{"compound": "C17H40N8O10", "space_group": "C2", "method": "r2SCAN+rVV10", "formation energy [eV atom⁻¹]": -0.5}
{"compound": "C7H5MnNO5", "space_group": "P2_1/c", "method": "r2SCAN+rVV10", "formation energy [eV atom⁻¹]": -0.7}
{"compound": "La5InGe2", "space_group": "I4/mcm", "method": "DFT (r2SCAN)", "formation energy [eV atom⁻¹]": -0.7}
{"compound": "Li2MnCr3O8", "space_group": "C2/m", "method": "r2SCAN+U", "formation energy [eV atom⁻¹]": -2.2}
{"compound": "S2SeTl6", "space_group": "P31m", "method": "r2SCAN+rVV10", "formation energy [eV atom⁻¹]": -0.4}
{"compound": "Au2BrCs4H", "space_group": "P2/m", "method": "r2SCAN+rVV10", "formation energy [eV atom⁻¹]": -0.7}
{"compound": "HgCdS2", "space_group": "R-3m", "method": "r2SCAN+rVV10", "formation energy [eV atom⁻¹]": -0.4}
{"compound": "Pt3Zn", "space_group": "I4/mmm", "method": "DFT (r2SCAN)", "formation energy [eV atom⁻¹]": -0.4}
{"compound": "AlCa5Ga4", "space_group": "P4/mmm", "method": "DFT (r2SCAN)", "formation energy [eV atom⁻¹]": -0.4}
{"compound": "V2Ni5Ir", "space_group": "Pbam", "method": "DFT (r2SCAN)", "formation energy [eV atom⁻¹]": -0.2}
{"compound": "Ag3LiO8Pd3", "space_group": "C2/m", "method": "DFT (r2SCAN)", "formation energy [eV atom⁻¹]": -0.6}
{"compound": "GeRh5Sc2", "space_group": "Pbam", "method": "DFT (r2SCAN)", "formation energy [eV atom⁻¹]": -0.9}
{"compound": "MnCo3Si4", "space_group": "R3", "method": "DFT (r2SCAN)", "formation energy [eV atom⁻¹]": -0.4}
{"compound": "Am2LiO6Ru", "space_group": "P2_1/c", "method": "DFT (r2SCAN)", "formation energy [eV atom⁻¹]": -2.4}
{"compound": "Al2B28Be", "space_group": "P1", "method": "DFT (r2SCAN)", "formation energy [eV atom⁻¹]": -0.1}
{"compound": "cubic Laves phase HoIr2", "method": "DFT (r2SCAN)", "formation energy [eV atom⁻¹]": -0.9}